First-principles data

Cd₇Cr₂₂S₄₀ (101̄) surface (C2, #5) by r2SCAN (remark: may be polar) -> surface energy 0.7 J m-2
Ba₂PI (101̄7) surface (R3̄m, #166) by r2SCAN -> surface energy 0.3 J m-2
BaTeO₂(SO₄) (P1, #1) by r2SCAN -> magnetic moment 0.0 μB per atom
Sc₂O₂Te (P6₃/mmc, #194) by r²SCAN+rVV10 -> modulus of rigidity (G) 64 GPa, Young modulus 164 GPa
ZrO(C₂O₄) (C2/c, #15) by PET-MAD, harmonic, on a structure that the potential relaxed and DFT didn't -> MLIP-predicted lowest ω_opt(Γ) (< 0 if imaginary) 60 cm^-1, highest Γ-point phonon frequency without LO-TO splitting (machine-learning potential) 1648 cm^-1, MLIP-predicted frequency of the softest cell-doubling mode (negative for an unstable mode) 27 cm^-1, frequency of the most unstable phonon mode with a machine-learned interatomic potential (negative, or 0 if all modes are stable) 0 cm^-1, highest phonon frequency from a machine-learned interatomic potential 1745 cm^-1, first moment of the normalised phonon DOS from a machine-learned potential 571 cm^-1
YTi₃N₅ (Pbam, #55) by r2SCAN -> enthalpy of formation -1.7 eV per atom
Cs₄Ag₂VPS₈ (P1, #1) by HSE06 -> theoretical energy band gap 2.3 eV
CuFeSc₂O₅ (P6₃/mmc, #194) by r²SCAN+U -> bulk modulus 174 GPa
Au₂Al₃Si₅ (C2/c, #15) by r2SCAN -> theoretical energy band gap 0.0 eV
YBiCoS₅ (Cmme, #67) by r²SCAN+rVV10 -> average volume per atom 22 Å³ per atom
CuCoIn2Se5 (P21/c) by r²SCAN+rVV10 -> mass per unit volume 5.98 g cm⁻³, signed distance to the hull of all other phases (positive above) 118 meV per atom, cohesive energy 3.51 eV per atom, density of states at the Fermi level 0.36 per eV per atom
TaMoO4 (P-421m) by r²SCAN+U -> largest local moment 1.72 μ_B, magnetization 0.00 T, min(E_non-FM) − E_FM -8.1 meV per magnetic atom
TiTaF₇ (I4/mmm, #139) by r²SCAN+U+rVV10 -> signed distance to the hull of all other phases (positive above) 8 meV per atom
CoRu₃ (P3̄m1, #164) by r2SCAN -> average volume per atom 13 Å³ per atom
LuVBi₂ (R3̄m, #166) by r²SCAN+rVV10 -> largest local moment 2.50 μ_B, magnetization 0.00 T, modulus of the electron spin polarization P(E_F) 0.00 %, min(E_non-FM) − E_FM -15 meV per magnetic atom
Cu₃VO₃ (P3̄1m, #162) by r²SCAN+U -> average volume per atom 11 Å³ per atom